Simulation summary

Nitrogen interstitial at the 30-degree C-core basal-plane Shockley partial in CSi (P6_3mc) (4H polytype, Burgers vector 1/3⟨1-100⟩, line along ⟨11-20⟩, glide plane (0001), core structure: glide set, with its core atoms paired along the line, one defect per 12.3 Å of line) was studied in r2SCAN meta-GGA, where its distance from N to its nearest atom (at the core, charge +1) equals 1.80 Å, its Löwdin charge of N (at the core, charge +1) equals -0.90 e, its distance of its best site from the core's centre (charge +1) equals 2.7 Å and its excess Voronoi volume of its best site in the clean core (charge +1) equals 2.2 %.